{"compound": "4H-SiC", "system": "(N_C–P_C) defect complex, 4H polytype, charge +1, spin 1/2, on the hexagonal site of C and the hexagonal site of C, about C1 symmetry, nucleus: C with 4 Si at 1.87 to 1.89 Å, 3.26 Å from the atom with the most spin", "method": "PBEsol on HSE06 geometries", "remark": "sensitive to the k-mesh; rough, as it's sensitive to the k-mesh", "¹³C Fermi contact term a [MHz]": 23.6, "¹³C anisotropic hyperfine parameter b (A∥ = a + 2b) [MHz]": 1.49}
{"compound": "C", "space_group": "Fd-3m", "system": "interstitial C next to interstitial C, charge +1, spin 1/2, about C2h symmetry, nucleus: C with 3 C at 1.33 to 1.35 Å, part of the defect and with the most spin, mean of 2 alike", "method": "PBEsol on HSE06 geometries", "remark": "not a gapped ground state in this method", "¹³C Fermi contact term a [MHz]": 5.77, "¹³C anisotropic hyperfine parameter b (A∥ = a + 2b) [MHz]": 22.6, "Voronoi spin population of the atom [electrons]": 0.184}